DFT results

Crystal & Space group & Functional & Remark & Energy of mixing from SnO2 and ZrO2 in the P42/nmc structure [meV/atom] \\
\hline
SnZrO₄ & I4₁/a, tetragonal & PBE & doubtful: the cell and its end members may not have kept one structure & -17.56 \\